{"formula": "an O vacancy with added H near the interface of amorphous HfO2 on amorphous SiO2", "case": "2.0 Å into the amorphous HfO2 from interface 1", "xc": "r2SCAN", "remark": "one site in one model; a metastable level in HSE06; the passivant doesn't stay bonded at the defect; a nearby site is lower; a lower state of another sort isn't counted; includes a wider rearrangement of the stack; the same calculation in HSE06 missed its lab check", "+3/+2 trap level above the valence band edge of amorphous HfO₂ [eV]": 3.25}
{"formula": "bare tetragonal SrTiO3(001), TiO2-ended", "case": "ordered monolayer of the amine C4H11N (R-NH2 → RNH2*, R = butyl), 3.3 molecules per nm², 1 per cell", "xc": "optB88-vdW on rev-vdW-DF2 geometries", "remark": "not checked against measurements", "average reaction energy per adsorbate (uncoated surface and gas as reference, negative = favourable) [eV]": -1.65}
{"formula": "amorphous phase of In-Ga-Zn-O with 3:2:1 cation stoichiometry", "case": "O atom (bonded to 1 In, 1 Ga and 1 Zn; 2.79 Å from the defect) at an O vacancy (charge 0; the missing O was bonded to 1 Ga and 3 Zn; nearest metals Zn at 1.6 Å, Ga at 1.7 Å, Zn at 2.3 Å, Zn at 2.5 Å and In at 3.2 Å)", "xc": "r2SCAN", "remark": "not checked against measurements; a learned potential made the glass; with the core hole its sign may differ", "O 1s binding energy shift without final-state effects, relative to the O average in the defect-free film [eV]": 0.00, "defect-induced initial-state shift in the O 1s binding energy of the same atom [eV]": 0.10}
{"formula": "C-substituted o-HfO₂ (Pca2₁, polar) with C on 1.56% of anion sites and compensating vacancies on 1.56% of O sites", "case": "unstressed, Hf₃₂CO₆₂ simulation cell, uniform polarization switching through a tetragonal intermediate structure", "xc": "HSE06 on r2SCAN+rVV10 geometries", "calculated energy band gap (at the transition state) [eV]": 4.3}
{"formula": "amorphous SiO₂ with 4.1 OH/nm²", "case": "band of the skeletal bend at Si bonded to C, two N and O (mixed with the skeletal bend at N bonded to two C and Si; 2 modes per cell) at the reacting site after the step O-H* + SiMe2(NMe2)2 → O-SiMe(NMe2)2* + CH4, 1.5 nm² surface cell", "xc": "r2SCAN+rVV10", "remark": "such values missed their lab check in r2SCAN+rVV10; one small patch, and a learned potential made the glass; the product may have lower forms", "intensity-weighted mean harmonic frequency [cm-1]": 434, "harmonic frequency of the deuterated isotopologue (D replacing H) [cm-1]": 394}
{"formula": "the reaction HCOOH* → COOH* + H* on Mo(110) precovered with 10.7 CO per nm²", "case": "1.12 nm² cell", "xc": "harmonic transition-state theory on rev-vdW-DF2", "remark": "this method missed its lab check on clean surfaces' barriers; the barrier may be too high, as the path starts above the reactants' lowest state", "log10 of the rate constant of the forward reaction in s⁻¹ at 200 °C": 5.3, "log10 of the rate constant of the forward reaction in s⁻¹ at 300 °C": 6.7, "log10 of the rate constant of the forward reaction in s⁻¹ at 400 °C": 7.7, "300 °C reverse rate constant per site at unit coverages, log10(k/s⁻¹)": 2.5}
{"formula": "short-circuited TiN(111)/HfO₂(001)/TiN(111) capacitor with a polar Pca2_1 film and Ti-terminated electrodes", "case": "8 cation planes thick, rock-salt TiN strained to fit the film, abrupt single-domain model, polarization counted from cubic fluorite, with 1/2 O removed for each outermost cation at its top interface, polarized away from the top interface", "xc": "r2SCAN+rVV10", "remark": "the same calculation in HSE06 missed its lab check", "Φ_n (P pointing away from the interface) [eV]": 1.25, "electron Schottky barrier height with polarization pointing toward the interface [eV]": 1.26, "hole Schottky barrier height with polarization pointing away from the interface [eV]": 3.72, "hole Schottky barrier height with polarization pointing toward the interface [eV]": 3.70}
{"formula": "O2 adsorbed on fluorinated wurtzite ZnO(0001), with 5.6 bridging F per nm²", "case": "coverage 0.92 per nm², intact", "xc": "r2SCAN+rVV10", "remark": "not checked against measurements; the slab has an unscreened polarization field", "adsorption energy (negative if bound) [eV]": -0.27}
{"formula": "P6_3mc ZnO with a substitutional Tl_Zn concentration of 5.9×10²⁰ cm⁻³ (1.39% of Zn sites)", "case": "periodic dopants in charge state q = 0, undoped lattice parameters from r2SCAN, w/o SOC", "xc": "TASK on r2SCAN geometries", "remark": "not checked against measurements; its carriers are neither clearly free nor bound", "calculated mean in-gap impurity-band position ⟨E_IB⟩ − E_VBM (majority spin) [eV]": 1.58, "calculated energy of the in-gap impurity band bottom in the majority-spin channel with respect to the valence band edge [eV]": 1.36, "calculated upper edge of the majority-spin impurity band in the gap, measured from the valence band maximum [eV]": 1.64, "fractional occupancy f of the majority-spin impurity band within the gap [%]": 99, "fraction of the majority-spin in-gap impurity band localized on Tl [%]": 33, "contribution of the atoms neighboring Tl to the majority-spin in-gap impurity band [%]": 45}
{"formula": "amorphous Ga-Zn oxide (Ga:Zn = 2:1)", "case": "Ga atom (bonded to 4 O; 3.54 Å from the defect) at an O vacancy (charge 0; the missing O was bonded to 3 Ga; nearest metals Ga at 1.3 Å, Ga at 1.8 Å, Ga at 2.9 Å, Zn at 3.4 Å and Ga at 3.5 Å)", "xc": "LAK on r2SCAN geometries", "remark": "such values missed their lab check; a learned potential made the glass; includes a lasting rearrangement of the glass", "⁷¹Ga C_Q [MHz]": -25.3}
{"formula": "GeH₂(SiH₃)–SiH₃ + H2O (aqueous Ge–Si cleavage, SiGe cluster model)", "case": "in neat water with 6 additional explicit waters, direct route without adduct formation", "xc": "PBE0-D3(BJ)/SMD//B3LYP-D4", "remark": "this method missed its lab check; in ωB97M-V/SMD it lies below a neighboring minimum, so is no barrier from that side", "Gibbs free energy change from the isolated reactants to the second transition state (involving 2 H transfers) at 25 °C [kJ/mol]": 167.7}
{"formula": "amorphous phase of In-Ga-Zn-O with 1:2:1 cation stoichiometry", "case": "O atom (bonded to 1 In and 2 Ga; 3.99 Å from the defect) at interstitial H (charge -1; as a hydroxyl; nearest metals Ga at 2.4 Å, Ga at 2.4 Å, In at 2.8 Å, Ga at 2.9 Å and Ga at 3.0 Å)", "xc": "r2SCAN", "remark": "not checked against measurements; a learned potential made the glass; it may ionize in a larger cell; metals trap two of the electrons, and in HSE06 such forms are almost never as stable as charge +1; includes a lasting rearrangement of the glass; without the cell's charged background, about 0.2 eV higher per unit of positive charge; with the core hole its sign may differ", "O 1s binding energy shift without final-state effects, relative to the O average in the defect-free film [eV]": -0.23, "defect-induced initial-state shift in the O 1s binding energy of the same atom [eV]": 0.07}
{"formula": "O vacancy near the interface of SiO₂ on Si₀.₇₅Ge₀.₂₅(110) strained to Si", "case": "0.1 Å into the Si0.75Ge0.25 from interface 1, total charge +1, reaction: Si-H-Si → Si-Si + H on a nearby anion", "xc": "HSE06 + transition-state theory with a kT/h prefactor", "remark": "one path at one site in one model; the products have a lower arrangement; not checked against measurements", "log10 of the ZPE-corrected reverse rate constant in s⁻¹ at 125 °C": -5.2, "log10 of the ZPE-corrected reverse rate constant in s⁻¹ at 400 °C": 2.4}
{"formula": "Au on Si's site near the interface of pseudomorphic Si0.75Ge0.25 on Si(001)", "case": "Δz = 2.0 Å into Si from interface 1, site with coordination 4 (all Si)", "xc": "HISS", "remark": "one site in one model; shallow levels aren't counted", "q(E_F = E_VBM), Si₀.₇₅Ge₀.₂₅ [e]": 1, "stable charge state for the Fermi level at the Si₀.₇₅Ge₀.₂₅ conduction band minimum [e]": -2}
{"formula": "lone Ti adatom on biaxially stretched graphene (3% tensile strain)", "xc": "PBEsol", "remark": "the same calculation in r2SCAN+rVV10 missed its lab check on barriers; a closer site of lower spin may have been missed", "hopping diffusion barrier E_hop along the lowest-barrier direction [eV]": 0.798}
{"formula": "gaseous RhCp", "case": "name: (cyclopentadienyl)rhodium", "xc": "G0W0@ωB97X-D3(BJ)//ωB97X-D3(BJ)", "remark": "not checked against measurements", "BE of occupied level 7 (levels counted from the highest, degeneracies grouped) [eV]": 10.4, "BE of occupied level 8 (levels counted from the highest, degeneracies grouped) [eV]": 12.8, "BE of occupied level 9 (levels counted from the highest, degeneracies grouped) [eV]": 12.9, "BE of occupied level 10 (levels counted from the highest, degeneracies grouped) [eV]": 13.1, "BE of occupied level 11 (levels counted from the highest, degeneracies grouped) [eV]": 13.7, "BE of occupied level 12 (levels counted from the highest, degeneracies grouped) [eV]": 17.4}
{"formula": "an extra Rh atom in amorphous TiSi2O6", "case": "charge +3, Fermi level at mid-gap, mean over cells' lowest sites", "xc": "PBEsol on r2SCAN geometries", "remark": "not checked against measurements; a learned potential made the glass", "incorporation energy with respect to bulk Rh [eV]": 3.74, "E_sol (ref. free Rh atom) [eV]": -2.93}
{"formula": "gas-phase oxidative addition of CH₃CH₂I to Mo(C₆H₆)(CO)₂ to form Mo(C₂H₅)(C₆H₆)I(CO)₂", "xc": "transition-state theory with Eckart tunneling on PW6B95-D3(BJ)//ωB97X-D3(BJ)", "remark": "the same calculation in ωB97M-V missed its lab check on rates; may be far slower at low pressure; backside and radical paths weren't searched", "log₁₀ of the second-order rate constant (cm³ molecule⁻¹ s⁻¹) in the infinite-pressure limit at 100 °C": -17.2, "log₁₀ of the second-order rate constant (cm³ molecule⁻¹ s⁻¹) in the infinite-pressure limit at 200 °C": -16.8, "log₁₀ of the second-order rate constant (cm³ molecule⁻¹ s⁻¹) in the infinite-pressure limit at 300 °C": -16.5, "log₁₀ of the second-order rate constant (cm³ molecule⁻¹ s⁻¹) in the infinite-pressure limit at 400 °C": -16.3}
{"formula": "amorphous Ga-Zn oxide (Ga:Zn = 1:5)", "case": "H atom (neighbours Zn at 1.77 Å (which has 2 O), Zn at 1.95 Å (4 O), Zn at 2.05 Å (2 O); nearest O at 2.55 and 2.73 Å) at an O vacancy with one H 2.6 Å away (charge -1; as H on metal; the missing O was bonded to 1 Ga and 2 Zn; the metals nearest to the vacant site are Zn at 1.4 Å, Zn at 1.5 Å, Zn at 1.8 Å, Ga at 2.5 Å and Zn at 2.9 Å)", "xc": "LAK on r2SCAN geometries", "remark": "such values missed their lab check, which had only other elements; a learned potential made the glass; it may ionize in a larger cell; metals trap two of the electrons, and in HSE06 such forms are almost never as stable as charge +1", "²H quadrupolar coupling constant (C_Q) [MHz]": 0.031, "EFG tensor asymmetry": 0.60}
{"formula": "hydrogen replacing one molybdenum atom 2.3 Å below the tetragonal MoSi₂(110) surface terminated by molybdenum and silicon", "case": "including vacancy formation, with H sitting at the side of the vacancy", "xc": "rev-vdW-DF2", "remark": "this method missed its lab check on pure metals", "H-for-Mo substitution energy vs. ½ H₂(g) and bulk Mo [eV]": 3.80, "impurity segregation energy, E(this site) − E(same site type 4.6 Å deep) [eV]": -0.32}
{"formula": "clean Cu(100) surface", "case": "surface Cu atom (bonded to 8 Cu, and to Ru of the adsorbate; level with the adsorbate-free surface's top heavy atom; one of 3 alike) beside intact adsorbed Ru(EtCp)2, surface coverage 0.99 nm⁻²", "xc": "r2SCAN+rVV10", "remark": "partly dissociated, with a bond stretched by over 18%", "shortest Cu-Cu bond distance [Å]": 2.49, "longest Cu-Cu bond distance [Å]": 2.55, "Cu(surface)-Ru(adsorbate) bond distance [Å]": 2.58}
{"formula": "hydroxylated hexagonal La2O3(0001), with 10.0 OH per nm²", "case": "surface O atom (bonded to 2 H and 2 La; donating an H bond to O; 0.2 Å below the adsorbate-free surface's top heavy atom) beside reacted Cl2 (split into 2 × Cl (on La)), coverage 0.83 per nm²", "xc": "r2SCAN ΔSCF on r2SCAN+rVV10 geometries", "remark": "its lab check passed, but had no case like this; one of several forms of this termination; the surface is metastable, as it has a lower form; the substrate's O line converged slowly; other products may be lower; a little less sure, as it converged slowly", "O 1s relative binding energy (substrate line set to zero) [eV]": 4.88, "final-state (screening) contribution to the O 1s binding energy shift from the substrate line [eV]": 2.10}
{"formula": "ferroelectric orthorhombic (Pca2_1) Hf₀.₅Zr₀.₅O₂(001) sandwiched between RuAl(110) electrodes under short-circuit conditions", "case": "8 cation planes thick, ordered alloy, CsCl-type RuAl strained to fit the film, abrupt single-domain model, polarization counted from cubic fluorite, with 1/2 O added for each outermost cation at its top interface, polarized toward the top interface, planes counted from the interface that the polarization points away from", "xc": "r2SCAN+rVV10", "remark": "not checked against measurements", "average atoms-in-molecules (AIM) charge per cation in cation layer 7 [e]": 2.66, "average atoms-in-molecules (AIM) charge per cation in cation layer 8 [e]": 2.50}
{"formula": "barium-doped tetragonal HfO₂ (space group P42/nmc) with Ba on 6.25% of its cation sites and compensating vacancies on 3.12% of its O sites", "case": "polar-phase (111) in-plane lattice, ε_∥ = +2%, this phase in its lowest-energy epitaxial orientation, single quasirandom Hf₃₀Ba₂O₆₂ supercell", "xc": "HSE06 on r2SCAN+rVV10 geometries", "remark": "not checked against measurements; the tetragonal cell is distorted, and is tetragonal only on average", "highest occupied electronic level measured from that of the polar Pca2_1 film, with energies lined up at the anions [eV]": -0.09, "CBO with respect to the polar Pca21 film, aligned at the anions [eV]": 0.10}
{"formula": "amorphous phase of In-Ga-Zn-O with 1:3:6 cation stoichiometry", "case": "O atom (bonded to 1 Ga and 3 Zn; to 1 Ga and 2 Zn without the defect; 3.53 Å from the defect) at interstitial H (charge -1; as a hydroxyl; nearest metals Zn at 2.4 Å, In at 2.6 Å, Ga at 2.6 Å, Ga at 2.6 Å and Zn at 2.7 Å)", "xc": "r2SCAN", "remark": "not checked against measurements; a learned potential made the glass; metals trap two of the electrons, and in HSE06 such forms are almost never as stable as charge +1; without the cell's charged background, about 0.2 eV higher per unit of positive charge; with the core hole its sign may differ", "O 1s binding energy shift without final-state effects, relative to the O average in the defect-free film [eV]": -0.30, "defect-induced initial-state shift in the O 1s binding energy of the same atom [eV]": -0.05}
{"formula": "amorphous Ga-Zn oxide (Ga:Zn = 5:1)", "case": "Zn atom (bonded to 4 O; 3.16 Å from the defect) at interstitial H (charge -1; as a hydroxyl; nearest metals Ga at 2.3 Å, Zn at 2.4 Å, Ga at 2.6 Å, Ga at 3.1 Å and Zn at 3.2 Å)", "xc": "HSE06 on r2SCAN geometries", "remark": "such values missed their lab check; a learned potential made the glass; metals trap two of the electrons", "C_Q(⁶⁷Zn) [MHz]": 21.4}
{"formula": "H/Ge(111) at a coverage of one H on every top-layer Ge atom", "case": "etch step (*Ge)Ge(OH)3 + HF(g) → *GeH + GeF(OH)3(g) (HF breaking the last Ge-Ge back bond; once the site has reacted with 2 H2O), cell area 1.25 nm²", "xc": "transition-state theory on rev-vdW-DF2//r2SCAN+rVV10", "remark": "r2SCAN+rVV10 missed its lab check on barriers", "log10 of the rate of passage through the TS in s⁻¹ per free site from the gas-phase reactant at 1 Torr and 25 °C": -18.5, "log10 of the rate of passage through the TS in s⁻¹ per free site from the gas-phase reactant at 1 Torr and 250 °C": -9.6, "log10 of the rate of passage through the TS in s⁻¹ per free site from the gas-phase reactant at 1 Torr and 600 °C": -4.7, "base-10 logarithm of the first-order rate constant in s⁻¹ for reaction of the adsorbed reactant at 25 °C": -16.3, "base-10 logarithm of the first-order rate constant in s⁻¹ for reaction of the adsorbed reactant at 250 °C": -4.0, "base-10 logarithm of the first-order rate constant in s⁻¹ for reaction of the adsorbed reactant at 600 °C": 2.6}
{"formula": "O₂Ti", "sg": "No. 136", "case": "(110) facet, rutile structure, 16.3 Å thick slab, O-terminated on both sides, relaxed in a (1×1) surface cell, cleaved between atomic planes 0.71 Å apart, O atom 1.11 Å below the topmost atom", "xc": "r2SCAN", "remark": "may depend on the slab's thickness", "atomic displacement along the outward surface normal from the bulk-truncated position [Å]": 0.15, "lateral atomic relaxation from the bulk-truncated position [Å]": 0.04, "net Bader charge [e]": -1.20, "minimum O-Ti distance [Å]": 1.938}
{"formula": "CHf", "sg": "No. 225", "case": "dissolved Ni, chemical-potential range limited by precipitation of the pure elements or by vacancies forming spontaneously, without other compounds as competing phases", "xc": "optB86b-vdW on r2SCAN geometries", "remark": "not checked against measurements", "equilibrium E_a for interstitial diffusion from the ground-state site, Hf-rich [eV]": 4.24, "equilibrium E_a for interstitial diffusion from the ground-state site, C-rich [eV]": 2.83}
{"formula": "OOH* → O₂* + H* on Pt(111)", "xc": "r2SCAN+rVV10//rev-vdW-DF2", "remark": "not checked against measurements", "energy change of the surface reaction, each species adsorbed on its own [eV]": -0.17}
{"formula": "Al/Ru-terminated RuAl(110) with one Al atom 2.1 Å below the surface replaced by Nb", "xc": "rev-vdW-DF2", "remark": "this method missed its lab check on pure metals", "formation energy of substitutional Nb on the Al site (referenced to the elemental solids) [eV]": -0.24, "impurity segregation energy, E(this site) − E(same site type 4.2 Å deep) [eV]": -0.06}
{"formula": "the gas-phase ligand exchange Zr(C2H5)Cl3 + Zn(C2H5)2 → Zr(C2H5)2Cl2 + Zn(C2H5)Cl", "xc": "ωB97M-V on a saddle from the learned potential OrbMol-v2", "remark": "not checked against measurements; DFT didn't confirm this saddle", "relative electronic energy ΔE of the singlet TS (separated reactants as zero) [kJ/mol]": -22.9}